DFT results

Ba4Si2Se7S (Pm) | rev-vdW-DF2 (remark: doubtful: it includes the strain energy of another functional's geometry) | mixing enthalpy with respect to P21/m Ba2SiSe4 and P21/m Ba2SiS4 4.211 meV/atom